Calculated properties

When the bond-breaking step MoO₂I₂* → MoOI₂* + O* on iodine-precovered molybdenum (110), 5.3 I nm⁻² (1.12 nm² cell) is calculated with RPBE//rev-vdW-DF2 (remark: the barrier may be too high, as the path starts above the reactants' lowest state; the layer rearranges into a higher form than its reference, and a lower one may exist), the ETS − E(gas-phase reactant) is 0.65 eV and the transition-state energy relative to that on the clean surface, both referenced to the gas phase is 4.28 eV. We ran optB88-vdW//rev-vdW-DF2 on the reaction Ru(hfac)2(CO)2* → Ru(hfac)(CO)2* + hfac* on Ru(0001) precovered with 0.6 hfac per nm² (1.59 nm² cell, hfac: hexafluoroacetylacetonate) (remark: the same calculation in rev-vdW-DF2 missed its lab check on clean surfaces' barriers; any barrier to entering the layer is left out; DFT didn't follow the whole path) and found that its ETS − E(gas-phase reactant) is -2.39 eV. We ran optB88-vdW//rev-vdW-DF2 on the reaction SiCl3N(C(CH3)(NCH3))(CH3)* → Me-amd* + SiCl3* on Ni/Si-terminated NiSi(010) (axes b < a < c) (Me-amd: N,N'-dimethylacetamidinate) (remark: the same calculation in rev-vdW-DF2 missed its lab check; the saddle is mainly another motion than the bond's breaking) and found that its ETS − E(gas-phase reactant) is -0.57 eV. When the reaction Ir(EtCp)(chd)* → Ir(chd)* + (EtCp)* on Ir(211) precovered with 7.7 O per nm² (1.82 nm² cell, chd: 1,3-cyclohexadiene) is calculated with optB88-vdW//rev-vdW-DF2 (remark: the same calculation in rev-vdW-DF2 missed its lab check on clean surfaces' barriers; the barrier may be too high, as the path starts above the reactants' lowest state), the ETS − E(gas-phase reactant) is -1.52 eV and the transition-state energy relative to that on the clean surface, both referenced to the gas phase is 3.21 eV. When the elementary step SiH₃Cl* → SiH₃* + Cl* on the Si termination of tetragonal MoSi₂(112) at 6.5 nm⁻² Br precoverage (1.24 nm² cell) is calculated with optB88-vdW//rev-vdW-DF2 (remark: the same calculation in rev-vdW-DF2 missed its lab check on clean surfaces' barriers; the layer has a lower arrangement that the search missed; the barrier may be too high, as the path starts above the reactants' lowest state; the surface itself rearranges; the layer rearranges into a higher form than its reference, and a lower one may exist), the ETS − E(gas-phase reactant) is 1.67 eV and the transition-state energy relative to that on the clean surface, both referenced to the gas phase is 1.65 eV. We ran r2SCAN+rVV10//rev-vdW-DF2 on the surface reaction Rh(CH₂CHCH₂)₃_ads → Rh(CH₂CHCH₂)₂_ads + CH₂CHCH₂_ads on Rh(111) with a H precoverage of 5.1 × 10¹⁴ atoms/cm² (1.57 nm² cell) (remark: the same calculation in rev-vdW-DF2 missed its lab check on clean surfaces' barriers; DFT didn't follow the whole path; the slab's lower magnetic state isn't used) and found that its ETS − E(gas-phase reactant) is -2.90 eV. We ran optB88-vdW//rev-vdW-DF2 on Cl loss from TiCl₄* to give TiCl₃* and Cl* on the Al-terminated (110) facet of Al₃Ti already carrying 17.1 H adatoms per nm² (1.4 nm² cell) (remark: the same calculation in rev-vdW-DF2 missed its lab check on clean surfaces' barriers; the search may have missed a lower arrangement of the layer) and found that its ETS − E(gas-phase reactant) is -1.33 eV. We ran r2SCAN+rVV10//rev-vdW-DF2 on SiF₂I₂(a) → SiFI₂(a) + F(a) on Ti₅Si₃(0001)-Si/Ti (remark: the same calculation in rev-vdW-DF2 missed its lab check; run without spin, with rev-vdW-DF2's change with spin added; the program warned about an electronic state; the barrier may be too low, as DFT didn't follow the whole path; it probably has a faster way to split) and found that its ETS − E(gas-phase reactant) is -2.45 eV. When surface reaction Ti(CH₃)Cl₃* → TiCl₃* + CH₃* over Si-terminated C54-phase TiSi₂(111) pre-covered by 3.7 adsorbed N(CH₃)₂ per square nanometre (1.36 nm² cell) is calculated with RPBE//rev-vdW-DF2 (remark: the barrier may be far too high, as the path may not begin at the reactant's lowest pose; any barrier to entering the layer is left out), the ETS − E(gas-phase reactant) is 1.09 eV.